## Y₆Hf₁₂Ga₄N₉ (P1̄)
r²SCAN results
shear modulus: 102 GPa
Young's modulus: 252 GPa

## ordered Cd₀.₅Zn₀.₅GeN₂ (I4̄)
r²SCAN results
volume: 12.3 Å³/atom

## W₂₃Sn₃Bi₃ (P4/nmm)
r2SCAN+rVV10 results
formation energy: 0.04 eV/atom

## KZr₂Se₃S (Cmcm)
r2SCAN+rVV10 results
volume: 28.6 Å³/atom

## gadolinium titanium tantalate (P2₁/c)
r²SCAN results
volume: 12.0 Å³/atom

## CaY₅Al₂ (I4/mmm)
r²SCAN results
magnetic moment: 0.25 μB/atom

## (100) BiTa₂₉N₅₀ surface (Amm2)
r²SCAN results
remark: may be polar
surface energy: 1.64 J/m2

## TiPdPt₂ (P4/mmm)
r²SCAN results
density: 15.12 g/cm³
energy above competing phases: 5 meV/atom
cohesive energy: 5.89 eV/atom
states at Fermi level: 0.22 per eV per atom

## Li2La8Si6O25 (P3)
HSE06 results
calculated least direct gap: 5.52 eV
calculated band gap with spin-orbit coupling: 5.45 eV

## lithium niobite (LiNbO₂), neutral v_Nb, Nb-rich regime
r²SCAN results
formation energy: 3.79 eV

## TaNbN2 (Imm2)
r²SCAN results
density: 11.59 g/cm³
energy above competing phases: 17 meV/atom
cohesive energy: 7.33 eV/atom
states at Fermi level: 0.03 per eV per atom

## Hf₈HgGa₂C₄Bi₄ (Pmm2)
r2SCAN+rVV10 results
magnetic moment: 0.00 μB/atom

## Ga₃Sn₄Sb₃O₂₀ (Cmm2)
LDA results
volume: 11.1 Å³/atom

## Ti₂₀SbS₃₆ (P3̄m1)
r²SCAN results
density: 3.28 g/cm³
energy above competing phases: 18 meV/atom
cohesive energy: 5.06 eV/atom
states at Fermi level: 0.41 per eV per atom

## (201̄) Mn₂Fe₃ surface (C2/c)
r²SCAN results
work function: 4.48 eV

## LuCo₂Si₂ (I4/mmm)
r²SCAN results
density: 8.34 g/cm³
energy above competing phases: -86 meV/atom
cohesive energy: 5.37 eV/atom
states at Fermi level: 0.39 per eV per atom

## PrC₁₂Br₂ (C2/m)
r2SCAN+rVV10 results
volume: 14.2 Å³/atom

## Hf₇TaC₈ (Fm3̄m)
r²SCAN results
bulk modulus: 258 GPa

## NiPd4Pt8Al (R-3m)
r²SCAN results
largest atomic moment: 1.18 μB
magnetisation: 0.00 T
size of the spin polarisation at Fermi level: 0.00 %
lead of parallel spins over the best other order: -5 meV per magnetic atom

## Cu₁₆MgGa₆ZrB₈S₃₂ (P4̄)
r2SCANh results
calculated band gap: 1.59 eV

## K₂Os₂O₉ (C2/c)
r²SCAN results
remark: the crystal is unstable
energy to give off O2: 0.23 eV per molecule

## NaLiTlMgSbSe4 (R3m)
r²SCAN results
binding energy of a hydrogen-like donor: 0.5 meV
orbital radius of a hydrogen-like donor: 162.1 Å
static permittivity that screens a point charge: 102.2

## BaNb₂O₄ (Cmm2), Hᵢ
a hydrogen-like model (on r2SCAN's band mass) results
remark: a hydrogen-like estimate
defect's acceptor level, above the valence-band top: 0.04 eV
defect's deepest level, from the nearer band edge: 0.04 eV

## vanadium pentoxide (P4₂/mbc)
HSE06 results
calculated band gap: 2.70 eV
lab value: V2O5 (Pmmn): band gap 2.3 eV